Calculated properties

[r²SCAN+U] YVSbO6 in Cc: n-type DOS effective mass = 4.3 m₀, NC (300 K) = 2.3e+20 cm^-3, CB1–CB2 separation within the CBM spin channel = 0.00 eV, exchange splitting between the conduction band minima of the two spin channels = 0.66 eV, hole effective mass mh* = 15 m₀, density-of-states mass md* for holes = 9.1 m₀
[r²SCAN+U] MgNi4O8 in R-3m: n-type DOS effective mass = 3.0 m₀, NC (300 K) = 1.3e+20 cm^-3, CB1–CB2 separation within the CBM spin channel = 0.06 eV, hole effective mass mh* = 9.5 m₀, density-of-states mass md* for holes = 13 m₀, effective DOS Nv (T = 300 K) = 1.1e+21 cm^-3
[r²SCAN+rVV10] C₁₃H₁₀N₂O₄ in P-1, No. 2: n-type DOS effective mass = 4.3 m₀, NC (300 K) = 2.2e+20 cm^-3, CB1–CB2 separation = 0.28 eV, hole effective mass mh* = 5.8 m₀, density-of-states mass md* for holes = 7.2 m₀, effective DOS Nv (T = 300 K) = 4.9e+20 cm^-3
[r²SCAN+U] Na₃Cr₃MoO₈ in C2/m, No. 12: n-type DOS effective mass = 4.7 m₀, NC (300 K) = 2.5e+20 cm^-3, CB1–CB2 separation within the CBM spin channel = 0.87 eV, hole effective mass mh* = 20 m₀, density-of-states mass md* for holes = 17 m₀, effective DOS Nv (T = 300 K) = 1.8e+21 cm^-3
[r²SCAN+rVV10] Cs₂LaUSe₄ in P2/m, No. 10: n-type DOS effective mass = 0.46 m₀, NC (300 K) = 7.9e+18 cm^-3, CB1–CB2 separation within the CBM spin channel = 0.03 eV, exchange splitting between the conduction band minima of the two spin channels = 0.20 eV, hole effective mass mh* = 2.9 m₀, density-of-states mass md* for holes = 2.5 m₀
[r²SCAN+rVV10] K2SCl4 in I4/mmm: n-type DOS effective mass = 3.6 m₀, NC (300 K) = 1.7e+20 cm^-3, CB1–CB2 separation = 0.74 eV, hole effective mass mh* = 9.2 m₀, density-of-states mass md* for holes = 13 m₀, effective DOS Nv (T = 300 K) = 1.2e+21 cm^-3
[r²SCAN+U] silver cobalt oxide in P6₃/mmc, No. 194: n-type DOS effective mass = 2.3 m₀, NC (300 K) = 9e+19 cm^-3, CB1–CB2 separation = 0.05 eV, hole effective mass mh* = 3.4 m₀, density-of-states mass md* for holes = 15 m₀, effective DOS Nv (T = 300 K) = 1.5e+21 cm^-3
[r²SCAN+rVV10] Ca4Mg[B4O6(OH)6](CO3)2 in C2/m: n-type DOS effective mass = 1.8 m₀, NC (300 K) = 5.9e+19 cm^-3, CB1–CB2 separation = 0.71 eV, hole effective mass mh* = 6.6 m₀, density-of-states mass md* for holes = 7.5 m₀, effective DOS Nv (T = 300 K) = 5.1e+20 cm^-3